Compound, Symmetry, Case, Functional, Remark, Quadrupole coupling eQVzz/h of ⁷³Ge [MHz], Net spin on the atom (in its Voronoi cell) [electrons]
alpha-quartz germanium(IV) oxide, #152, "F_O–F_O center, charge -1, spin 1/2, about C1 symmetry, nucleus: Ge with 3 O at 1.81 to 1.82 Å and 1 Ge at 2.67 Å, 2.67 Å from the atom with the most spin", PBEsol on HSE06 geometries, this charge is never the stable one, 38.6, 0.263